{"formula": "orthorhombic Pmc2₁ MgZnO2 with Sb at 2.6×10²¹ cm⁻³ on 12.5% of Mg sites", "case": "ordered alloy, periodic array of neutral dopants, at the undoped r2SCAN lattice, a competing form, site symmetry m", "xc": "r2SCAN meta-GGA", "remark": "not checked against measurements", "energy relative to the preferred form with site symmetry m [eV]": 0.09, "avg. NN bond length at the Sb atom [Å]": 2.226, "length of the shortest bond to antimony [Å]": 2.048, "longest bond length around Sb [Å]": 2.702, "shift of Sb away from its nominal lattice site [Å]": 0.23}